Computed values

LDA predicts that Ba2IrRhSb2F2 (P-4m2) (remark: doubtful: it includes the strain energy of another functional's geometry) has an energy of mixing from BaRhSbF and BaIrSbF in the P4/nmm structure of -1.663 meV/atom.